Task: estimate the r2SCAN+rVV10 result for the silicon oxide phosphate(10-11) surface (space group R-3).
Answer: surface energy 1.45 J/m2

Q: What does HSE06+D3 give for ZnS (space group P6222)?
A: The formation energy is -0.81 eV/atom.
Measurements on ZnS (phase not stated) find a formation enthalpy of -206 kJ/mol (298 K).

Task: estimate the strained cells' levels (r2SCAN, without spin-orbit coupling) result for In2 Mo1 O6 (space group P42/mnm).
Answer: electrons' deformation potential 1.8 eV

Q: What does r²SCAN give for Fe2 Hf4 In5 (space group Pbam)?
A: The formation energy is -0.17 eV/atom.

Q: What does r²SCAN give for samarium aluminate (space group Pnma)?
A: The formation energy is -3.61 eV/atom.
As measured, it has a formation enthalpy of -1790 kJ/mol (perovskite, 298 K).

Task: estimate the r2SCAN+U result for Cu1 Mg14 O16 Sr1 (space group Pmmm).
Answer: highest vibration at Γ, without the longitudinal shift 711 cm⁻¹

Task: estimate the r²SCAN result for Tc1 Zn3 Zr4 (space group P4/mmm).
Answer: volume 18.3 Å³/atom

Task: estimate the r2SCAN+D4 result for Nb3Se4 (space group P63/m).
Answer: bulk modulus 80 GPa